Simulation summary

With PBE0-D3(BJ)/SMD//B3LYP-D4, we obtain for the aqueous cleavage of the Si-O bond of Si(OH)2F-OSiH3 (a cluster model of SiO2) by HF2⁻ (6 further explicit waters, etchant at 1 mol/L, associative path) (remark: this method missed its lab check) a G(reactant complex) − G(separated reactants) at 25 °C of 7.0 kJ/mol, a Gibbs free energy change at 25 °C from the separated reactants to transition state 1 (Si-F bond-forming step) of 37.5 kJ/mol, a Gibbs free energy of the first intermediate (adduct) relative to the separated reactants at 25 °C of 11.5 kJ/mol, a relative free energy at 25 °C of the adduct formed as the second intermediate, with the sum of the isolated reactants set to zero of 31.8 kJ/mol, a TS3 free energy vs. free reactants (Si-O bond rupture, 25 °C) of 35.1 kJ/mol and a Gibbs free energy of the product complex relative to the separated reactants at 25 °C of 5.5 kJ/mol.
With ωB97M-V/C-PCM//B3LYP-D4, we obtain for the aqueous cleavage of the Si-Ge bond of Si(GeH3)3-GeH3 (a cluster model of SiGe) by NH2O⁻ (3 further explicit waters, etchant at 1 mol/L, associative path) (remark: this method missed its lab check) a G(reactant complex) − G(separated reactants) at 25 °C of 38.3 kJ/mol, a Gibbs free energy change at 25 °C from the separated reactants to transition state 1 (Si-O bond-forming step) of 30.6 kJ/mol, a Gibbs free energy of the first intermediate (adduct) relative to the separated reactants at 25 °C of 0.7 kJ/mol, a relative free energy of the bond-cleaved second intermediate bearing a new group on its center (25 °C, sum of isolated reactants set to zero) of 31.2 kJ/mol, a Gibbs free energy change at 25 °C from the isolated reactants to the third transition state (transfer of hydrogen) of 60.6 kJ/mol and a Gibbs free energy of the product complex relative to the separated reactants at 25 °C of -53.0 kJ/mol.
Calculations on aqueous acid attack by H3O⁺ on cluster-modeled Nb2O5 (NbO(OH)2-ONbO(OH)2) with hydrolytic Nb-O bond rupture (3 extra explicit H2O, [etchant] = 1 M, hydrolysis pathway) with ωB97M-V/SMD//B3LYP-D4 (remark: this method missed its lab check; includes the metal's uptake of water; the metal may hold too few waters; forms with a further bridge, which can be much lower, were left out) yield a G(reactant complex) − G(separated reactants) at 25 °C of -29.5 kJ/mol, a transition-state Gibbs energy with respect to the separated reactants (Nb–O scission, 25 °C) of 0.4 kJ/mol and a Gibbs free energy of the product complex relative to the separated reactants at 25 °C of -5.3 kJ/mol.
With r2SCAN-D4/SMD//B3LYP-D4, we obtain for Al–As bond cleavage in Al(OH)2(H2O)-AsH2 (a cluster model of AlAs) by OH⁻ in aqueous solution (3 extra explicit H2O, [etchant] = 1 M, hydrolysis pathway) (remark: this method missed its lab check; includes the metal's uptake of water; the metal may hold too few waters) a G(reactant complex) − G(separated reactants) at 25 °C of -67.5 kJ/mol, a Gibbs energy of the first transition state relative to the separated reactants, Al-As breaks, 25 °C of -47.0 kJ/mol, a ΔG(INT) vs. separated reactants, bond cleaved and no new non-water ligand on the metal, 25 °C of -66.9 kJ/mol and a Gibbs free energy of the product complex relative to the separated reactants at 25 °C of -131.6 kJ/mol.
With r2SCAN-D4/SMD//B3LYP-D4, we obtain for the Ge(SiH3)3-H cluster modelling SiGe, with its Ge-H bond oxidized by H2O2 + F⁻ in aqueous solution (one-step oxidation by 1 molar preassociated etchant with 3 added explicit waters) (remark: this method missed its lab check) a G(reactant complex) − G(separated reactants) at 25 °C of 21.5 kJ/mol, a transition-state Gibbs free energy relative to separated reactants, Ge-O and H-O formation, Ge-H and O-O cleavage and H transfer at 25 °C of 86.5 kJ/mol and a Gibbs free energy of the product complex relative to the separated reactants at 25 °C of -321.0 kJ/mol.
Calculations on HBr-mediated Ti–O bond scission in the TiO2 model cluster Ti(OH)3-OTi(OH)3 in water (microsolvated by 3 additional H2O, c(preassociated etchant) = 1 mol/L, entering ligand first adds to the metal center) with ωB97M-V/C-PCM//B3LYP-D4 (remark: this method missed its lab check; includes the metal's uptake of water; the metal may hold too few waters; forms with a further bridge, which can be much lower, were left out) yield a G(reactant complex) − G(separated reactants) at 25 °C of -47.8 kJ/mol, a Gibbs free energy change at 25 °C from the separated reactants to transition state 1 (Ti-Br bond-forming step) of -2.1 kJ/mol, an intermediate free energy referenced to the free reactants (bond not yet broken, entering group other than water bonded to the metal, 25 °C) of -7.0 kJ/mol and a Gibbs free energy of the product complex relative to the separated reactants at 25 °C of -2.0 kJ/mol.
Calculations on the aqueous oxidation of the Si-Si bond of SiH(OSiH3)(SiH3)-SiH3 (a cluster model of silicon's native oxide) by peracetic acid with HF (3 extra waters included explicitly, relative to the preassociated etchant at 1 M, multistep oxidation path) with LC-ωPBE-D3(BJ)/SMD//B3LYP-D4 (remark: this method missed its lab check) yield a G(reactant complex) − G(separated reactants) at 25 °C of 21.1 kJ/mol, a free energy of TS1 with respect to the isolated reactants at 25 °C (Si–O formation with 3 H transfers) of 85.1 kJ/mol, a free energy ΔG of the reaction intermediate referenced to infinitely separated reactants (adduct, 25 °C) of 82.1 kJ/mol, a Gibbs free energy change from the separate reactants to transition state 2 (Si–O bond formation, Si–Si and O–O bond rupture, H transfer) at 25 °C of 106.2 kJ/mol and a Gibbs free energy of the product complex relative to the separated reactants at 25 °C of -504.2 kJ/mol.
Calculations on the aqueous cleavage of the Si-H bond of Si(GeH3)3-H (a cluster model of SiGe) by F⁻ with NH4⁺ (3 further explicit waters, etchant at 1 mol/L, its parts already together, associative path) with LC-ωPBE-D3(BJ)/SMD//B3LYP-D4 (remark: this method missed its lab check) yield a G(reactant complex) − G(separated reactants) at 25 °C of 22.7 kJ/mol, a Gibbs free energy change at 25 °C from the separated reactants to transition state 1 (Si-F bond-forming step) of 78.2 kJ/mol, a free energy ΔG of the reaction intermediate referenced to infinitely separated reactants (adduct, 25 °C) of 67.3 kJ/mol, a Gibbs free energy of TS2 (Si–H bond cleavage with H transfer) relative to the separated reactants at 25 °C of 110.1 kJ/mol and a Gibbs free energy of the product complex relative to the separated reactants at 25 °C of 7.9 kJ/mol.
Calculations on the Si–Si bond-breaking reaction between water and Si(OH)3-Si(GeH3)3 (a cluster representing SiGe) under aqueous conditions (direct reaction in pure water with 3 more waters included explicitly, no intermediate adduct) with r2SCAN-D4/SMD//B3LYP-D4 (remark: this method missed its lab check) yield a G(reactant complex) − G(separated reactants) at 25 °C of -0.9 kJ/mol, a G(TS1) − G(separated reactants) for Si–O formation, Si–Si cleavage and H transfer at 25 °C of 73.0 kJ/mol, a relative Gibbs energy ΔG of the intermediate (bond cleaved, incoming group bound to the central atom, 25 °C, separated reactants as zero) of 35.2 kJ/mol, a Gibbs free energy of the second transition state (H transfer) relative to the separated reactants at 25 °C of 32.8 kJ/mol and a Gibbs free energy of the product complex relative to the separated reactants at 25 °C of -79.6 kJ/mol.
Calculations on Si–O bond cleavage in Si(OH)3-OAl(OH)2(H2O) (aluminum silicate cluster model) by HF2⁻ in aqueous solution (associative attack at 1 molar etchant, with 3 more water molecules included explicitly) with ωB97M-V/C-PCM//B3LYP-D4 (remark: this method missed its lab check; includes the metal's uptake of water; the metal may hold too few waters; forms with a further bridge, which can be much lower, were left out) yield a G(reactant complex) − G(separated reactants) at 25 °C of -23.4 kJ/mol, a Gibbs free energy change at 25 °C from the separated reactants to transition state 1 (Si-F bond-forming step) of 13.7 kJ/mol and a Gibbs free energy of the first intermediate (adduct) relative to the separated reactants at 25 °C of 12.5 kJ/mol.
With PBE0-D3(BJ)/SMD//B3LYP-D4, we obtain for the reaction of the F⁻ ion with SiH(SiH3)(OH)-H (a cluster model of Si) in water that breaks the Si-H bond (associative attack at 1 molar etchant, with 3 more water molecules included explicitly) (remark: this method missed its lab check) a G(reactant complex) − G(separated reactants) at 25 °C of 18.1 kJ/mol, a free energy ΔG of the reaction intermediate referenced to infinitely separated reactants (adduct, 25 °C) of 35.8 kJ/mol, a TS2 free energy referenced to the infinitely separated reactants (Si–H bond rupture and 2-fold H transfer, 25 °C) of 76.4 kJ/mol and a Gibbs free energy of the product complex relative to the separated reactants at 25 °C of -38.0 kJ/mol.
Calculations on the aqueous oxidation of the Si-H bond of Si(OSiH3)(SiH3)2-H (a cluster model of silicon's native oxide) by H2O2 with NH3 (3 further explicit waters, etchant at 1 mol/L, its parts already together, multistep oxidation) with PBE0-D3(BJ)/SMD//B3LYP-D4 (remark: this method missed its lab check) yield a G(reactant complex) − G(separated reactants) at 25 °C of 26.5 kJ/mol, a ΔG‡(TS1) vs. separated reactants (Si–O formation + H transfer, 25 °C) of 34.8 kJ/mol, a free energy ΔG of the reaction intermediate referenced to infinitely separated reactants (adduct, 25 °C) of 31.3 kJ/mol, a second transition-state free energy at 25 °C for oxygen–hydrogen bond formation with hydrogen transfer and cleavage of the Si–H and O–O bonds, referenced to infinitely separated reactants of 65.8 kJ/mol and a Gibbs free energy of the product complex relative to the separated reactants at 25 °C of -418.3 kJ/mol.
With r2SCAN-D4/SMD//B3LYP-D4, we obtain for the rupture of the Si–N linkage upon H2PO4⁻ attack on Si(NH2)F2–N(SiH3)2 (a molecular model of silicon nitride) in aqueous media (associative attack at 1 molar etchant, with 3 more water molecules included explicitly) (remark: this method missed its lab check) a G(reactant complex) − G(separated reactants) at 25 °C of 18.9 kJ/mol, a Gibbs free energy of the first intermediate (adduct) relative to the separated reactants at 25 °C of -7.5 kJ/mol, a relative Gibbs energy of TS2 (2 H transfers, 25 °C, separated reactants = 0) of -7.9 kJ/mol, a relative free energy at 25 °C of the adduct formed as the second intermediate, with the sum of the isolated reactants set to zero of -32.7 kJ/mol, a free energy of the Si–O bond-forming transition state TS3 relative to the isolated reactants at 25 °C of -10.5 kJ/mol and a Gibbs energy ΔG at 25 °C of the third intermediate (an adduct) referenced to infinitely separated reactants of -34.2 kJ/mol.
Calculations on H3PO4-mediated Ge–O bond scission in the SiGe model cluster Ge(SiH3)3-OH in water (explicit solvation by 3 extra waters, 1 molar etchant, direct channel, not via an adduct) with ωB97M-V/SMD//B3LYP-D4 (remark: this method missed its lab check) yield a G(reactant complex) − G(separated reactants) at 25 °C of 15.0 kJ/mol, a free energy of activation (ΔG‡) measured from the separate reactants for replacing one Ge-O bond by a new Ge-O bond with 2 hydrogen transfers at 25 °C of 50.3 kJ/mol and a Gibbs free energy of the product complex relative to the separated reactants at 25 °C of -2.7 kJ/mol.
With r2SCAN-D4/SMD//B3LYP-D4, we obtain for the aqueous cleavage of the Si-Si bond of SiH(NH2)2-SiH3 (a cluster model of silicon-rich nitride) by HF (3 further explicit waters, etchant at 1 mol/L, associative path) (remark: this method missed its lab check) a G(reactant complex) − G(separated reactants) at 25 °C of 2.3 kJ/mol, a Gibbs free energy change at 25 °C from the separated reactants to transition state 1 (Si-F bond-forming step) of 6.6 kJ/mol, a Gibbs free energy of the first intermediate (adduct) relative to the separated reactants at 25 °C of -45.3 kJ/mol, a relative free energy at 25 °C of the adduct formed as the second intermediate, with the sum of the isolated reactants set to zero of -1.5 kJ/mol, a free energy of the Si–O bond-forming transition state TS3 relative to the isolated reactants at 25 °C of 6.0 kJ/mol and a Gibbs energy ΔG at 25 °C of the third intermediate (an adduct) referenced to infinitely separated reactants of -67.4 kJ/mol.
With LC-ωPBE-D3(BJ)/SMD//B3LYP-D4, we obtain for the aqueous cleavage of the Si-O bond of SiF-O at a corner of the prism Si6O9, on the edge between its two triangles, whose other corners bear H (a cluster model of SiO2) by water (3 additional explicit water molecules, pure water, associative mechanism) (remark: this method missed its lab check) a G(reactant complex) − G(separated reactants) at 25 °C of 20.8 kJ/mol, a Gibbs free energy change at 25 °C from the separated reactants to transition state 1 (Si-O bond-forming step) of 40.8 kJ/mol, a Gibbs free energy of the first intermediate (adduct) relative to the separated reactants at 25 °C of 30.9 kJ/mol, a Gibbs free energy of the second transition state (H transfer) relative to the separated reactants at 25 °C of 43.9 kJ/mol, a relative free energy at 25 °C of the adduct formed as the second intermediate, with the sum of the isolated reactants set to zero of 38.2 kJ/mol and a ΔG(TS3, 2 H transfers) vs. separated reactants at 25 °C of 56.9 kJ/mol.